hybrid DFT (HSE06) predicts that near-interface trivalent germanium (two Ge back bonds, one O back bond), HfO₂ on Ge(001) (0.4 Å into the Ge from interface 2, the lower (001) face of Ge against HfO2, total charge 0, reaction: Ge-H + H2O → Ge-OH + H2) (remark: one path at one site in one model; an end point may not be fully relaxed; may include a change elsewhere in the stack; more than one step, with one saddle converged; not checked against measurements) has an energy of the transition state relative to the neutral passivated site alone and H2O in the gas of 0.44 eV.